Simulation summary

formula & space group & system & method & remark & result & observed \\
\hline
Cu2ZnTiTe4 & P-42m & temperature: 300 & Boltzmann equation in PET-MAD, on a structure that the potential relaxed and DFT didn't & - & orientationally averaged κ_ph at room temperature from the BTE with MLIP force constants 2.80 W m-1 K-1; highest principal lattice thermal conductivity at room temperature from the Peierls–Boltzmann equation with a machine-learned force field 3.79 W m-1 K-1; lattice thermal conductivity along the least conductive direction at room temperature (BTE, machine-learned potential) 0.81 W m-1 K-1; max-to-min anisotropy ratio of the phonon thermal conductivity at room temperature from BTE calculations with a machine-learned force field 4.66; MLIP-BTE average κ_lat at room temperature with no isotope scattering 2.83 W m-1 K-1; mean relative phonon linewidth at room temperature (BTE, machine-learning potential) 2.42 % & - \\
LaDyTi2O5S2 & I4mm & - & r²SCANh & 4f moments left out & total magnetic moment per atom 0.00 μ_B/atom & - \\
La3TaO7 & Pnma & temperature: 300 & Boltzmann equation in the hybrid HSE06 & - & average lattice thermal conductivity at room temperature from the Boltzmann transport equation (HSE06) 2.44 W m-1 K-1; min. principal κ_L (300 K, BTE, HSE06) 2.04 W m-1 K-1; HSE06 Boltzmann-transport lattice thermal conductivity anisotropy (highest/lowest direction) at room temperature 1.47; average phonon broadening relative to mode frequency at room temperature from the BTE with the HSE06 hybrid functional 3.64 %; relative coherence contribution to the lattice thermal conductivity at room temperature (BTE, HSE06) 25.77 % & - \\
AgHgCd & I4mm & - & r²SCAN+rVV10 & - & transport spin polarisation P_t (negative for minority spin) 0.00 %; root-mean-square Fermi speed ⟨v_F²⟩^(1/2) 14.36 10⁵ m/s; lowest intraband plasma frequency over all polarization directions 7.97 eV; ρλ figure of merit 10.8 10⁻¹⁶ Ω m²; ρλ along the best axis 10.5 10⁻¹⁶ Ω m²; ρ_0λ along the worst transport axis 11.6 10⁻¹⁶ Ω m² & - \\
CdTiSnSe4Br2 & P3m1 & - & G₀W₀@r²SCAN & - & onset energy of fast electron-initiated impact ionization (G0W0) 4.6 eV; calculated E_g (G0W0, as used in the ionization rates) 0.91 eV; fast impact ionisation onset E_onset for holes (G₀W₀) 3.1 eV; electron lifetime τ(E_c + 15 eV) from G_0W_0 0.62 fs & - \\
cubic AlSb & - & temperature: 300, bands: hse06, carriers: electrons, doping: 19 & r²SCAN's bands fitted to HSE06's (with spin-orbit coupling) & - & HSE06+SOC band gap of the bands used 1.54 eV & - \\
Ba4Bi2HgZnO12 & R-3 & - & DFT-r2SCAN & - & calculated E_g 0.00 eV & - \\
Zn2W3O8 & P63mc & temperature: 300 & Boltzmann equation in r²SCAN+U & - & isotropically averaged lattice contribution to the thermal conductivity at room temperature (DFT+U, r2SCAN functional) 11.8 W m-1 K-1; lowest directional κ_L at room temperature (r2SCAN+U, phonon BTE) 6.88 W m-1 K-1; κ_lat anisotropy ratio (max/min) at room temperature from BTE calculations using r2SCAN with a Hubbard U correction 2.07; mean fractional linewidth ⟨Γ/ω⟩ at room temperature from the r2SCAN+U phonon Boltzmann equation 1.09 %; coherence fraction κ_C/κ_L at room temperature (r2SCAN+U, BTE) 2.02 % & - \\
ScRhSn & P-62m & - & DFT-r2SCAN & - & total magnetic moment per atom 0.00 μ_B/atom & - \\
Y3Pd7Au2 & I4/mmm & - & DFT-r2SCAN & - & total magnetic moment per atom 0.00 μ_B/atom & - \\
LiFeF4 & P21/c & - & r²SCAN+U & - & bulk modulus B_0 65 GPa & - \\
Ba2CeGeO6 & Fm-3m & - & DFT-PBEsol & - & elastic shear modulus 74 GPa; modulus of elasticity in tension 191 GPa & - \\
NaTaO3 & R-3c & - & r²SCANh & - & calculated E_g 4.06 eV & NaTaO3 (perovskite): band gap = 4.0 eV (approximate value) \\
Cs3Rh2Cl9 & P63/mmc & - & DFT-HSE06 & - & calculated E_g 3.11 eV & - \\
Rb4CaO3 & Cc & temperature: 300 & Boltzmann equation in the hybrid HSE06 & - & average phonon broadening relative to mode frequency at room temperature from the BTE with the HSE06 hybrid functional 15.19 % & - \\
Ca7ZrIrZn & Cmcm & wavelength: 633, thickness: 10 & r²SCAN, from the optical spectrum & - & plasma frequency ω_p of the free electrons 2.00 eV & - \\